A 2D slab of Ga3As3H2 (keeping the Ga3P3H2 lattice) was studied in PBE (remark: doubtful), where its ionization potential equals 3.17 eV.

A 2D slab of Mo3SSe3Te2 was studied in HSE06@PBE (remark: doubtful), where its ionization potential equals 5.33 eV.

Within PBEsol, a 2D slab of lead sulfide (PbS) (keeping the SnS lattice) is found to have an ionization potential of 4.15 eV.

A 2D slab of SnPtS3Se (uniaxial strain εxx = +6%, x ∥ shortest lattice vector) was studied in PBEsol (remark: doubtful), where its ionization potential equals 6.21 eV.

A 2D slab of PtPdSe2S2 (strained +1.6% along both in-plane axes) was studied in PBEsol, where its ionization potential equals 5.50 eV.

A 2D slab of In2SbAsSe3Te3 (keeping the Ga2SbAsSe3Te3 lattice) was studied in LDA (remark: doubtful), where its ionization potential equals 5.29 eV.

A 2D slab of HfSn2S5Se (strained -1.2% along both in-plane axes) was studied in PBE, where its ionization potential equals 5.99 eV.

Within HSE06, a 2D slab of cadmium bromide (CdBr2) is found to have an ionization potential of 8.15 eV.